{"formula": "AlAs (aluminium arsenide)", "xc": "GGA-PBE", "hole effective mass (harmonic mean over directions) [m_e]": 0.239}
{"formula": "BaAg2HfTe4", "sg": "Cmm2", "case": "at 4 GPa", "xc": "GGA-PBE", "remark": "doubtful", "hole effective mass (harmonic mean over directions) [m_e]": 0.436}
{"formula": "C5GeSi4", "sg": "No. 82", "case": "on the lattice of SnSi4C5", "xc": "GFN1-xTB (tight binding)", "hole effective mass (harmonic mean over directions) [m_e]": 0.699}
{"formula": "GeN4Si2", "sg": "No. 6", "case": "-1.2% biaxial strain in the (100) plane", "xc": "GFN1-xTB (tight binding)", "hole effective mass (harmonic mean over directions) [m_e]": 1.956, "strain energy [meV/atom]": 3.361, "average in-plane stress (tensile positive) [GPa]": -3.817}
{"formula": "AlInMg2O5", "sg": "No. 194", "xc": "GGA-PBEsol", "remark": "doubtful", "hole effective mass (harmonic mean over directions) [m_e]": 2.266}
{"formula": "HfTiO4 (hafnium titanate)", "sg": "No. 26", "case": "+1.5% biaxial strain in the (100) plane, other dimensions held", "xc": "r²SCAN", "hole effective mass (harmonic mean over directions) [m_e]": 2.572, "strain energy [meV/atom]": 4.460, "average in-plane stress (tensile positive) [GPa]": 2.857}
{"formula": "S3SeTeZn5", "sg": "No. 44", "case": "-1% biaxial strain in the (001) plane", "xc": "GGA-PBEsol", "remark": "doubtful", "hole effective mass (harmonic mean over directions) [m_e]": 0.451}
{"formula": "HgTe4Zn3", "sg": "No. 186", "xc": "GGA-PBE", "hole effective mass (harmonic mean over directions) [m_e]": 0.165}
{"formula": "Al3As2In3P4", "sg": "No. 8", "xc": "GGA-PBEsol", "hole effective mass (harmonic mean over directions) [m_e]": 0.184}
{"formula": "InN2Sc", "sg": "No. 8", "xc": "revTPSS", "remark": "doubtful", "hole effective mass (harmonic mean over directions) [m_e]": 0.547}
{"formula": "inverse spinel magnesium orthostannate", "sg": "No. 74", "case": "+3% shear strain between [010] and [001]", "xc": "PBE+D3", "remark": "doubtful", "hole effective mass (harmonic mean over directions) [m_e]": 2.357}
{"formula": "LiNbO3", "sg": "C2/m", "xc": "GGA-PBEsol", "hole effective mass (harmonic mean over directions) [m_e]": 1.483}
{"formula": "MoO6W", "sg": "No. 99", "xc": "r²SCAN", "remark": "doubtful", "hole effective mass (harmonic mean over directions) [m_e]": 1.599}
{"formula": "Al3As3InP", "sg": "No. 6", "case": "-2.4% uniaxial strain along [001], other dimensions held", "xc": "LDA", "hole effective mass (harmonic mean over directions) [m_e]": 0.238}
{"formula": "Al5As2P2Sb", "sg": "No. 119", "xc": "LDA", "remark": "doubtful", "hole effective mass (harmonic mean over directions) [m_e]": 0.391}
{"formula": "Cd2SeTe2Zn", "sg": "No. 156", "case": "-0.75% biaxial strain in the (0001) plane", "xc": "GGA-PBEsol", "hole effective mass (harmonic mean over directions) [m_e]": 0.138, "strain energy [meV/atom]": 1.040, "average in-plane stress (tensile positive) [GPa]": -0.634}
{"formula": "HfNiPb", "sg": "F-43m", "xc": "GGA-PBE", "remark": "doubtful: the gap is so narrow that the bands may be inverted", "hole effective mass (harmonic mean over directions) [m_e]": 0.455}
{"formula": "Sc3Al2InN6", "sg": "P31m", "case": "on the lattice of Ga3Al2InN6", "xc": "rev-vdW-DF2", "hole effective mass (harmonic mean over directions) [m_e]": 1.813}
{"formula": "BaO6SnZr2", "sg": "No. 121", "xc": "LDA", "remark": "doubtful", "hole effective mass (harmonic mean over directions) [m_e]": 1.211}
{"formula": "cubic zirconium oxide", "sg": "No. 225", "xc": "LDA", "hole effective mass (harmonic mean over directions) [m_e]": 0.701}
{"formula": "Ba3O9Ti2Zr", "sg": "No. 99", "case": "+2.4% uniaxial strain along [100], other dimensions held", "xc": "GGA-PBEsol", "remark": "doubtful", "hole effective mass (harmonic mean over directions) [m_e]": 1.305}
{"formula": "Ca2H4MgO10P2", "sg": "No. 2", "case": "-2% biaxial strain in the (001) plane", "xc": "vdW-DF-C09", "hole effective mass (harmonic mean over directions) [m_e]": 2.801}
{"formula": "CdS5SeZn5", "sg": "No. 156", "xc": "PBEsol+U", "hole effective mass (harmonic mean over directions) [m_e]": 0.433}
{"formula": "Pb2ZrTiO6 (lead zirconate titanate 50/50)", "sg": "No. 123", "xc": "GGA-PBE", "hole effective mass (harmonic mean over directions) [m_e]": 0.439}
{"formula": "HfO6Pb2Sn", "sg": "No. 25", "case": "+1.6% uniaxial strain along [100]", "xc": "GGA-PBEsol", "hole effective mass (harmonic mean over directions) [m_e]": 0.618, "strain energy [meV/atom]": 2.246, "axial stress under uniaxial loading (tensile positive) [GPa]": 3.442}
{"formula": "hexagonal lanthanum(III) oxide", "case": "+1.6% biaxial strain in the (0001) plane, other dimensions held", "xc": "GGA-PBEsol", "hole effective mass (harmonic mean over directions) [m_e]": 1.797, "strain energy [meV/atom]": 7.962, "average in-plane stress (tensile positive) [GPa]": 5.103}
{"formula": "Na4PbO4", "sg": "P-1", "xc": "GGA-PBE", "remark": "doubtful", "hole effective mass (harmonic mean over directions) [m_e]": 1.607}
{"formula": "Lu2Si2O7 (lutetium disilicate)", "sg": "No. 227", "case": "-1% uniaxial strain along [110]", "xc": "r²SCAN", "remark": "doubtful", "hole effective mass (harmonic mean over directions) [m_e]": 1.350}
{"formula": "LiNaS2", "sg": "No. 156", "case": "+1% biaxial strain in the (0001) plane", "xc": "PBEsol+D3", "remark": "doubtful", "hole effective mass (harmonic mean over directions) [m_e]": 1.259}
{"formula": "O5SbTa", "sg": "No. 10", "xc": "GGA-PBE", "hole effective mass (harmonic mean over directions) [m_e]": 1.620}
{"formula": "caesium silver indium chloride double perovskite", "sg": "No. 225", "case": "+2% uniaxial strain along [111], other dimensions held", "xc": "GGA-PBEsol", "remark": "doubtful", "hole effective mass (harmonic mean over directions) [m_e]": 0.635}
{"formula": "Tl2Al2SSe3", "sg": "P3m1", "xc": "PBE+D3(BJ)", "remark": "doubtful", "hole effective mass (harmonic mean over directions) [m_e]": 0.219}